Calculations on the reaction HCl(g) → Cl(surface) + 1/2 H2(g) on Ge(111) terminated with 1 ML Cl (one per top Ge atom) and carrying an extra 9.6 Cl/nm² (1.25 nm² slab cell) with rev-vdW-DF2//r2SCAN+rVV10 (remark: r2SCAN+rVV10 missed its lab check on metals; a rebuilt layer, which a real surface needn't reach) yield a mean reaction energy (from zero up to this coverage) of -0.25 eV.
With r2SCAN+rVV10, we obtain for the reaction NH2(surface) + 1/2 Br2(g) → Br(surface) + 1/2 N2(g) + H2(g) on β-Si3N4(10-10) with 4.5 NH2 per nm² and 4.5 NH per nm², after exchanging 4.5 NH2 per nm² for Br (1.32 nm² slab cell) (remark: not checked against measurements) a mean reaction energy (from zero up to this coverage) of 0.47 eV.